Computed values

Crystal & Space group & Theory & Result \\
\hline
orthorhombic Au4In3Sn & Pmm2 & DFT (r2SCAN) & absorption of a small sphere in water (400 to 700 nm) 8.6 μm²/μm³; absorption of a small sphere in water (700 to 1350 nm) 2.2 μm²/μm³ \\
cubic Rb2AgScI6 & Fm-3m & r2SCAN+rVV10 & distance to the next valence band 0.00 eV \\
monoclinic Cr4Mn2Ga3C3 & C2/c & DFT (r2SCAN) & mean Bader basin volume (Cr) 9.6 Å³; mean Bader basin volume (Mn) 10.2 Å³; mean Bader basin volume (Ga) 16.5 Å³; mean Bader basin volume (C) 9.9 Å³ \\
monoclinic Ba3Cu2Sn4 & C2/m & DFT (r2SCAN) & colour CIELAB (L*) 67; colour CIELAB (a*) 6; colour CIELAB (b*) -2; colour CIELAB (C*) 7 \\